First-principles data

r2SCAN shifted to the HSE06 gap predicts that strontium metavanadate (C2/c) has a direct optical absorption onset E_onset at 1 μm⁻¹ of 4.85 eV, a computed E_onset − Eg of 0.06 eV, a direct optical absorption onset E_onset at 10 μm⁻¹ of 4.98 eV, a coefficient of direct absorption for 589 nm light of 0.00 per μm and a maximum theoretical PV efficiency for a 0.5-micrometer-thick absorber (direct absorption only) of 0.0 %. r2SCAN shifted to the HSE06 gap gives B2H8KRb (R-3m) a direct optical absorption onset E_onset at 1 μm⁻¹ of 7.61 eV, a computed E_onset − Eg of 0.26 eV, a direct optical absorption onset E_onset at 10 μm⁻¹ of 7.68 eV, a coefficient of direct absorption for 589 nm light of 0.00 per μm and a maximum theoretical PV efficiency for a 0.5-micrometer-thick absorber (direct absorption only) of 0.0 %. r2SCAN+U+rVV10 shifted to the HSE06 gap gives Fe4(C2O4)(PO4)2·2H2O (P21/c) a direct optical absorption onset E_onset at 1 μm⁻¹ of 2.91 eV, a computed E_onset − Eg of 0.01 eV, a direct optical absorption onset E_onset at 10 μm⁻¹ of 5.90 eV, a coefficient of direct absorption for 589 nm light of 0.00 per μm and a maximum theoretical PV efficiency for a 0.5-micrometer-thick absorber (direct absorption only) of 3.3 %. r2SCAN shifted to the HSE06 gap gives BBr2CCa3N (Pnma) a direct optical absorption onset E_onset at 1 μm⁻¹ of 3.27 eV, a computed E_onset − Eg of 0.12 eV, a direct optical absorption onset E_onset at 10 μm⁻¹ of 3.93 eV, a coefficient of direct absorption for 589 nm light of 0.00 per μm and a maximum theoretical PV efficiency for a 0.5-micrometer-thick absorber (direct absorption only) of 2.5 %. r2SCAN shifted to the HSE06 gap predicts that CdF8Li2Zr (I-4) has a direct optical absorption onset E_onset at 1 μm⁻¹ of 8.29 eV, a computed E_onset − Eg of 0.03 eV, a direct optical absorption onset E_onset at 10 μm⁻¹ of 8.65 eV, a coefficient of direct absorption for 589 nm light of 0.00 per μm and a maximum theoretical PV efficiency for a 0.5-micrometer-thick absorber (direct absorption only) of 0.0 %. r2SCAN+rVV10 shifted to the HSE06 gap gives C10H17NO5S (P-1) a direct optical absorption onset E_onset at 1 μm⁻¹ of 6.49 eV, a computed E_onset − Eg of 0.23 eV, a direct optical absorption onset E_onset at 10 μm⁻¹ of 7.27 eV, a coefficient of direct absorption for 589 nm light of 0.00 per μm and a maximum theoretical PV efficiency for a 0.5-micrometer-thick absorber (direct absorption only) of 0.0 %. r2SCAN+U+rVV10 shifted to the HSE06 gap gives H6NO6P2V (Cmc21) a direct optical absorption onset E_onset at 1 μm⁻¹ of 3.37 eV, a computed E_onset − Eg of 0.07 eV, a direct optical absorption onset E_onset at 10 μm⁻¹ of 5.28 eV, a coefficient of direct absorption for 589 nm light of 0.00 per μm and a maximum theoretical PV efficiency for a 0.5-micrometer-thick absorber (direct absorption only) of 1.1 %. r2SCAN+rVV10 shifted to the HSE06 gap gives C11H8N2 (Fdd2) a direct optical absorption onset E_onset at 1 μm⁻¹ of 3.91 eV, a computed E_onset − Eg of 0.05 eV, a direct optical absorption onset E_onset at 10 μm⁻¹ of 4.03 eV, a coefficient of direct absorption for 589 nm light of 0.00 per μm and a maximum theoretical PV efficiency for a 0.5-micrometer-thick absorber (direct absorption only) of 0.1 %. r2SCAN+rVV10 shifted to the HSE06 gap predicts that CsNdS4Sn (P21/m) (remark: 4f levels left out) has a direct optical absorption onset E_onset at 1 μm⁻¹ of 3.49 eV, a computed E_onset − Eg of 0.45 eV, a direct optical absorption onset E_onset at 10 μm⁻¹ of 4.06 eV, a coefficient of direct absorption for 589 nm light of 0.00 per μm and a maximum theoretical PV efficiency for a 0.5-micrometer-thick absorber (direct absorption only) of 1.5 %. r2SCAN+U shifted to the HSE06 gap predicts that α-NaFeO2 (R-3m) has a direct optical absorption onset E_onset at 1 μm⁻¹ of 3.82 eV, a computed E_onset − Eg of 0.93 eV, a direct optical absorption onset E_onset at 10 μm⁻¹ of 3.90 eV, a coefficient of direct absorption for 589 nm light of 0.00 per μm and a maximum theoretical PV efficiency for a 0.5-micrometer-thick absorber (direct absorption only) of 0.3 %. r2SCAN shifted to the HSE06 gap with spin–orbit coupling gives HfO12Rb2U3 (R-3m) a direct optical absorption onset E_onset at 1 μm⁻¹ of 3.55 eV, a computed E_onset − Eg of 0.27 eV, a direct optical absorption onset E_onset at 10 μm⁻¹ of 4.33 eV, a coefficient of direct absorption for 589 nm light of 0.00 per μm and a maximum theoretical PV efficiency for a 0.5-micrometer-thick absorber (direct absorption only) of 1.1 %. r2SCAN+U shifted to the HSE06 gap gives FeMnO8P2 (Pmc21) a direct optical absorption onset E_onset at 1 μm⁻¹ of 2.88 eV, a computed E_onset − Eg of 0.00 eV, a direct optical absorption onset E_onset at 10 μm⁻¹ of 3.62 eV, a coefficient of direct absorption for 589 nm light of 0.00 per μm and a maximum theoretical PV efficiency for a 0.5-micrometer-thick absorber (direct absorption only) of 5.6 %. r2SCAN shifted to the HSE06 gap gives PbBiO2Cl (Cmcm) a direct optical absorption onset E_onset at 1 μm⁻¹ of 3.21 eV, a computed E_onset − Eg of 0.13 eV, a direct optical absorption onset E_onset at 10 μm⁻¹ of 4.58 eV, a coefficient of direct absorption for 589 nm light of 0.00 per μm and a maximum theoretical PV efficiency for a 0.5-micrometer-thick absorber (direct absorption only) of 2.5 %. r2SCAN+U shifted to the HSE06 gap gives FeGeF4 (Pmn21) a direct optical absorption onset E_onset at 1 μm⁻¹ of 4.47 eV, a computed E_onset − Eg of 0.29 eV, a direct optical absorption onset E_onset at 10 μm⁻¹ of 5.48 eV, a coefficient of direct absorption for 589 nm light of 0.00 per μm and a maximum theoretical PV efficiency for a 0.5-micrometer-thick absorber (direct absorption only) of 0.0 %. r2SCAN shifted to the HSE06 gap gives Ba7Cl2H12 (P-6) a direct optical absorption onset E_onset at 1 μm⁻¹ of 4.50 eV, a computed E_onset − Eg of 0.04 eV, a direct optical absorption onset E_onset at 10 μm⁻¹ of 4.96 eV, a coefficient of direct absorption for 589 nm light of 0.00 per μm and a maximum theoretical PV efficiency for a 0.5-micrometer-thick absorber (direct absorption only) of 0.0 %. r2SCAN+rVV10 shifted to the HSE06 gap gives AlS3Y (Ama2) a direct optical absorption onset E_onset at 1 μm⁻¹ of 3.54 eV, a computed E_onset − Eg of 0.25 eV, a direct optical absorption onset E_onset at 10 μm⁻¹ of 4.08 eV, a coefficient of direct absorption for 589 nm light of 0.00 per μm and a maximum theoretical PV efficiency for a 0.5-micrometer-thick absorber (direct absorption only) of 1.3 %. r2SCAN+rVV10 shifted to the HSE06 gap gives C8H24Ge4MnN2S10 (I-4) a direct optical absorption onset E_onset at 1 μm⁻¹ of 3.46 eV, a computed E_onset − Eg of 0.07 eV, a direct optical absorption onset E_onset at 10 μm⁻¹ of 4.01 eV, a coefficient of direct absorption for 589 nm light of 0.00 per μm and a maximum theoretical PV efficiency for a 0.5-micrometer-thick absorber (direct absorption only) of 1.0 %. r2SCAN+rVV10 shifted to the HSE06 gap predicts that C18H10F4 (P-1) has a direct optical absorption onset E_onset at 1 μm⁻¹ of 3.94 eV, a computed E_onset − Eg of 0.59 eV, a direct optical absorption onset E_onset at 10 μm⁻¹ of 3.94 eV, a coefficient of direct absorption for 589 nm light of 0.00 per μm and a maximum theoretical PV efficiency for a 0.5-micrometer-thick absorber (direct absorption only) of 0.0 %. r2SCAN+rVV10 shifted to the HSE06 gap gives C16H19NO2 (P21) a direct optical absorption onset E_onset at 1 μm⁻¹ of 4.96 eV, a computed E_onset − Eg of 0.04 eV, a direct optical absorption onset E_onset at 10 μm⁻¹ of 5.86 eV, a coefficient of direct absorption for 589 nm light of 0.00 per μm and a maximum theoretical PV efficiency for a 0.5-micrometer-thick absorber (direct absorption only) of 0.0 %. r2SCAN shifted to the HSE06 gap gives Cr2O8RbSc (C2/m) a direct optical absorption onset E_onset at 1 μm⁻¹ of 3.93 eV, a computed E_onset − Eg of 0.13 eV, a direct optical absorption onset E_onset at 10 μm⁻¹ of 4.17 eV, a coefficient of direct absorption for 589 nm light of 0.00 per μm and a maximum theoretical PV efficiency for a 0.5-micrometer-thick absorber (direct absorption only) of 0.1 %. r2SCAN+rVV10 shifted to the HSE06 gap gives Ac2NaS6U (R3) a direct optical absorption onset E_onset at 1 μm⁻¹ of 3.66 eV, a computed E_onset − Eg of 0.71 eV, a direct optical absorption onset E_onset at 10 μm⁻¹ of 3.81 eV, a coefficient of direct absorption for 589 nm light of 0.00 per μm and a maximum theoretical PV efficiency for a 0.5-micrometer-thick absorber (direct absorption only) of 1.2 %. r2SCAN+U shifted to the HSE06 gap predicts that ferric antimonate (Cmmm) has a direct optical absorption onset E_onset at 1 μm⁻¹ of 3.60 eV, a computed E_onset − Eg of 0.37 eV, a direct optical absorption onset E_onset at 10 μm⁻¹ of 3.95 eV, a coefficient of direct absorption for 589 nm light of 0.00 per μm and a maximum theoretical PV efficiency for a 0.5-micrometer-thick absorber (direct absorption only) of 1.0 %. r2SCAN+rVV10 shifted to the HSE06 gap predicts that C17H17BrClNO3 (P-1) has a direct optical absorption onset E_onset at 1 μm⁻¹ of 3.94 eV, a computed E_onset − Eg of 0.21 eV, a direct optical absorption onset E_onset at 10 μm⁻¹ of 4.51 eV, a coefficient of direct absorption for 589 nm light of 0.00 per μm and a maximum theoretical PV efficiency for a 0.5-micrometer-thick absorber (direct absorption only) of 0.1 %. r2SCAN+rVV10 shifted to the HSE06 gap gives BKNaP2Rb (C2/m) a direct optical absorption onset E_onset at 1 μm⁻¹ of 2.88 eV, a computed E_onset − Eg of 0.29 eV, a direct optical absorption onset E_onset at 10 μm⁻¹ of 3.08 eV, a coefficient of direct absorption for 589 nm light of 0.00 per μm and a maximum theoretical PV efficiency for a 0.5-micrometer-thick absorber (direct absorption only) of 5.8 %. r2SCAN+rVV10 shifted to the HSE06 gap gives C6H5AlO6P2 (P21/c) a direct optical absorption onset E_onset at 1 μm⁻¹ of 4.99 eV, a computed E_onset − Eg of 0.01 eV, a direct optical absorption onset E_onset at 10 μm⁻¹ of 5.07 eV, a coefficient of direct absorption for 589 nm light of 0.00 per μm and a maximum theoretical PV efficiency for a 0.5-micrometer-thick absorber (direct absorption only) of 0.0 %. r2SCAN+U+rVV10 shifted to the HSE06 gap gives Br4KTi (P-1) a direct optical absorption onset E_onset at 1 μm⁻¹ of 3.63 eV, a computed E_onset − Eg of 0.77 eV, a direct optical absorption onset E_onset at 10 μm⁻¹ of 3.74 eV, a coefficient of direct absorption for 589 nm light of 0.00 per μm and a maximum theoretical PV efficiency for a 0.5-micrometer-thick absorber (direct absorption only) of 2.6 %. r2SCAN+rVV10 shifted to the HSE06 gap gives C8H8Br2N2O3 (Cc) a direct optical absorption onset E_onset at 1 μm⁻¹ of 3.91 eV, a computed E_onset − Eg of 0.04 eV, a direct optical absorption onset E_onset at 10 μm⁻¹ of 5.81 eV, a coefficient of direct absorption for 589 nm light of 0.00 per μm and a maximum theoretical PV efficiency for a 0.5-micrometer-thick absorber (direct absorption only) of 0.1 %. r2SCAN+rVV10 shifted to the HSE06 gap predicts that CeCsSSe (P-6m2) has a direct optical absorption onset E_onset at 1 μm⁻¹ of 3.02 eV, a computed E_onset − Eg of 0.05 eV, a direct optical absorption onset E_onset at 10 μm⁻¹ of 5.17 eV, a coefficient of direct absorption for 589 nm light of 0.00 per μm and a maximum theoretical PV efficiency for a 0.5-micrometer-thick absorber (direct absorption only) of 3.7 %. r2SCAN+rVV10 shifted to the HSE06 gap predicts that F6GeHg3O2 (P-3m1) has a direct optical absorption onset E_onset at 1 μm⁻¹ of 3.77 eV, a computed E_onset − Eg of 0.20 eV, a direct optical absorption onset E_onset at 10 μm⁻¹ of 5.67 eV, a coefficient of direct absorption for 589 nm light of 0.00 per μm and a maximum theoretical PV efficiency for a 0.5-micrometer-thick absorber (direct absorption only) of 0.4 %. r2SCAN+rVV10 shifted to the HSE06 gap gives BaCl6CsPu (P-31c) a direct optical absorption onset E_onset at 1 μm⁻¹ of 6.06 eV, a computed E_onset − Eg of 2.35 eV, a direct optical absorption onset E_onset at 10 μm⁻¹ of 6.33 eV, a coefficient of direct absorption for 589 nm light of 0.00 per μm and a maximum theoretical PV efficiency for a 0.5-micrometer-thick absorber (direct absorption only) of 0.0 %. r2SCAN shifted to the HSE06 gap with spin–orbit coupling predicts that Cs2I4RbTl (P2/m) has a direct optical absorption onset E_onset at 1 μm⁻¹ of 3.89 eV, a computed E_onset − Eg of 0.06 eV, a direct optical absorption onset E_onset at 10 μm⁻¹ of 4.11 eV, a coefficient of direct absorption for 589 nm light of 0.00 per μm and a maximum theoretical PV efficiency for a 0.5-micrometer-thick absorber (direct absorption only) of 0.1 %. r2SCAN+U shifted to the HSE06 gap gives As2Co2O5 (P-1) a direct optical absorption onset E_onset at 1 μm⁻¹ of 4.08 eV, a computed E_onset − Eg of 0.23 eV, a direct optical absorption onset E_onset at 10 μm⁻¹ of 4.90 eV, a coefficient of direct absorption for 589 nm light of 0.00 per μm and a maximum theoretical PV efficiency for a 0.5-micrometer-thick absorber (direct absorption only) of 0.0 %.